Calculated properties

a free-standing (010) film of 6 cation layers cut from polar orthorhombic (Pca21) ZrO2 (polar axis c, with 2 HF taken up on each face per 27 Å² cell) was studied in LDA on r²SCAN+rVV10 geometries (remark: not checked against measurements; the bare film is only metastable), where its integral adsorption energy per HF, starting from the uncovered film (negative for exothermic uptake) equals -2.484 eV.
Within PBEsol on r²SCAN+rVV10 geometries, a free-standing (001) film of 2 cation layers cut from tetragonal (P42/nmc) HfO2 (indexed on a 3.6 × 3.6 × 5.2 Å cell, with 2 H2O taken up on each face per 25 Å² cell) (remark: the same calculation in r2SCAN+rVV10 missed its lab check; it may have no barrier to the lower form; the bare film was held to its symmetry; only metastable) is found to have an integral adsorption energy per H2O, starting from the uncovered film (negative for exothermic uptake) of -1.138 eV.
a polar o-phase (Pca21) Hf0.5Zr0.5O2 (011) film with 8 layers of metal ions and vacuum on both sides (P ∥ c, alternating Hf/Zr planes, 1 HF(ads)/37 Å² on each face) was studied in r²SCAN on r²SCAN+rVV10 geometries (remark: not checked against measurements; includes the effect of the field from its faces' net charge; the bare film is only metastable; it may have no barrier to the lower form; only metastable), where its integral adsorption energy per HF, starting from the uncovered film (negative for exothermic uptake) equals -2.544 eV.